First-principles data

According to PET-OMat-S (machine-learned potential), SnAlAsSe (P4/mmm) has an elastic constant C44 of 27.34 GPa, an isotropic Poisson ratio (VRH) of 0.255, a longitudinal sound velocity vl (polycrystalline) of 4.533 km/s, a transverse acoustic velocity vT in polycrystalline form of 2.600 km/s and a Debye temperature ΘD from the average sound velocity of 302.8 K.